Simulation summary

Formula & Space group & Case & Theory & Remark & Result \\
\hline
LaYSeS & R3m & Hf_Y, substituted fraction x = 1/7 & r2SCAN meta-GGA & - & DOS near EF (about ±0.4 eV) 0.450 states/eV per atom \\
CaCrF5 & C2/c & Lu_Ca, substituted fraction x = 1/4 & r2SCAN meta-GGA & doubtful & substitution energy E_sub -0.24 eV \\